First-principles data

The (001) facet of potassium aluminum bromide KAl₂Br₇ [P2₁/c] (terminated by Al over Br, from the bulk band edges) was studied in DFT-HSE06, where its electron affinity equals 2.5 eV.